According to HSE06@PBE, a nanosheet of molybdenum(IV) selenide has an E_vac − E_CBM of 3.43 eV.
According to rev-vdW-DF2, a nanosheet of CdPbO2 (biaxial strain ε_∥ = +2%) (remark: doubtful) has an E_vac − E_CBM of 2.67 eV.
According to DFT (PBE), a nanosheet of stannous selenide has an E_vac − E_CBM of 3.47 eV.
According to DFT (PBEsol), a nanosheet of BiSbTe3 (biaxial strain ε_∥ = +2%) has an E_vac − E_CBM of 4.72 eV.
At the DFT (PBE) level, a sheet of SnGeSe4 shows an E_vac − E_CBM of 5.54 eV.
At the DFT (PBE) level, a sheet of AlI3 (+3% biaxial strain in its plane) shows an E_vac − E_CBM of 3.91 eV.
At the HSEsol level, a nanosheet of GST-124 (remark: doubtful) shows an E_vac − E_CBM of 4.71 eV.
At the hybrid DFT (HSE06) level, a sheet of GeSb2Se2Te2 (+2.25% uniaxial strain along a shortest lattice vector) (remark: doubtful: the k-points may have missed a band edge, or a crossing of bands) shows an E_vac − E_CBM of 5.06 eV.
According to DFT (PBE), a nanosheet of ZrSnS2Se2 has an E_vac − E_CBM of 6.20 eV.
At the WC level, a nanosheet of Sc2Ge2S5 shows an E_vac − E_CBM of 5.14 eV.
At the DFT (r2SCAN) level, a nanosheet of ordered WS1.5Se0.5 (remark: doubtful) shows an E_vac − E_CBM of 3.51 eV.
At the DFT (r2SCAN) level, a nanosheet of ordered ZrSe1.5S1.5 (biaxial strain ε_∥ = +2%) (remark: doubtful) shows an E_vac − E_CBM of 4.64 eV.
According to DFT (PBEsol), a nanosheet of ordered PbS0.5Se0.5 (remark: doubtful) has an E_vac − E_CBM of 3.16 eV.
According to DFT (PBEsol), a sheet of W2Se3S (+2% biaxial strain in its plane) (remark: doubtful) has an E_vac − E_CBM of 4.03 eV.
At the DFT (PBEsol) level, a nanosheet of GeSb2STe3 (uniaxially strained in-plane by -1.5%, normal to a shortest lattice vector) (remark: doubtful) shows an E_vac − E_CBM of 4.46 eV.
According to rSCAN, a nanosheet of gallium monosulfide has an E_vac − E_CBM of 3.76 eV.
At the DFT (PBEsol) level, a nanosheet of germanium(II) telluride (biaxial strain ε_∥ = +3%) shows an E_vac − E_CBM of 3.57 eV.
At the rSCAN level, a nanosheet of MoSSe (remark: doubtful) shows an E_vac − E_CBM of 4.68 eV.
According to PBE+SOC, a nanosheet of tungsten(IV) telluride (biaxial strain ε_∥ = -1.5%) has an E_vac − E_CBM of 3.50 eV.
According to r²SCAN+D3(BJ), a nanosheet of Ga6TeSe2S3 (uniaxial ε = -0.8% along the shortest lattice translation) (remark: doubtful) has an E_vac − E_CBM of 3.89 eV.
At the DFT (PBEsol) level, a nanosheet of GeAsSe (biaxial strain ε_∥ = +2%) shows an E_vac − E_CBM of 3.96 eV.
According to hybrid DFT (HSE06), a nanosheet of AgCrP2Se6 has an E_vac − E_CBM of 4.23 eV.
According to DFT (LDA), a nanosheet of gallium monotelluride (biaxial strain ε_∥ = +1.5%) has an E_vac − E_CBM of 4.04 eV.
According to DFT (PBE), a nanosheet of GeBi2Se2Te2 (uniaxially strained in-plane by -2%, normal to a shortest lattice vector) (remark: doubtful) has an E_vac − E_CBM of 4.38 eV.
At the PW91 level, a sheet of BN shows an E_vac − E_CBM of 1.28 eV.
At the DFT (PBEsol) level, a nanosheet of diantimony trisulfide (biaxial strain ε_∥ = -0.75%) shows an E_vac − E_CBM of 4.20 eV.
According to DFT (LDA), a sheet of MgP2SnS6 (+1.6% biaxial strain in its plane) has an E_vac − E_CBM of 4.12 eV.
At the HSEsol level, a nanosheet of ordered W0.25Mo0.75O3 (uniaxially strained in-plane by +2%, normal to a shortest lattice vector) (remark: doubtful) shows an E_vac − E_CBM of 8.03 eV.
At the DFT (r2SCAN) level, a nanosheet of PbTaVS6 shows an E_vac − E_CBM of 5.62 eV.
At the WC level, a sheet of GeBi2S2Te2 (+1.6% uniaxial strain in its plane, at right angles to a shortest lattice vector) (remark: doubtful) shows an E_vac − E_CBM of 4.74 eV.
At the DFT (PBE) level, a nanosheet of ZrSnO4 shows an E_vac − E_CBM of 5.32 eV.
At the HSE06@PBE level, a nanosheet of hafnium(IV) sulfide (biaxial strain ε_∥ = +1.5%) shows an E_vac − E_CBM of 4.61 eV.